Calculations on Ge substituting for Si (next to 2 Hf, 3 Mo, 6 Si and 1 Ti) in HfTiMo2Si4 (space group Pmm2) (25% Ge) with GGA-PBE yield an a-axis length of 3.058 Å, a b-axis length of 7.922 Å, a c lattice constant of 5.288 Å, a mean dopant-site bond length (CN = 12) of 2.887 Å and an atomic volume change ΔΩ/Ω_0 of 1.838 %.
With MACE-MPA-0 (machine-learned potential), we obtain for TiTa2NbCo8 (space group #156) a C44 of 50.87 GPa and a Poisson's ratio (Voigt–Reuss–Hill average) of 0.359.
With GGA-PBEsol, we obtain for the (010) surface of In2AlP3 (space group Imm2) (18.2 Å film) a mean nearest-neighbor separation of 2.422 Å, a film thickness t from the outermost nuclear positions of 16.46 Å and a minimum distance between any two atoms of 2.357 Å.
With PET-MAD-S 1.6+D3(BJ) (machine-learned potential), we obtain for ordered In0.5Al0.25Ga0.25Sb (space group #111) a ΔE_mix vs. P-4m2 InAlSb2 and P-4m2 InGaSb2 of 1.773 meV/atom.